Simulation summary

Q: What does DD-RSH-CAM, with the vacuum from r2SCAN+rVV10 give for a (10-11) slab of barium metavanadate in No. 162?
A: The ionisation energy (DD-RSH-CAM) is 8.36 eV and the DD-RSH-CAM electron affinity is 4.46 eV.

Task: estimate the DD-RSH-CAM, with the vacuum from r2SCAN+rVV10 result for the (100) surface of HgBe2F6 in C2/c.
Answer: ionisation energy (DD-RSH-CAM) 13.93 eV and DD-RSH-CAM electron affinity 4.65 eV

Q: What does DD-RSH-CAM, with the vacuum from r2SCAN+rVV10 give for a (110) slab of gallium antimonate in No. 113?
A: The ionisation energy (DD-RSH-CAM) is 10.03 eV and the DD-RSH-CAM electron affinity is 6.11 eV.

Q: What does DD-RSH-CAM, with the vacuum from r2SCAN+rVV10 give for a (0001) slab of ZnAlSbI in No. 164?
A: The ionisation energy (DD-RSH-CAM) is 4.41 eV and the DD-RSH-CAM electron affinity is 2.97 eV.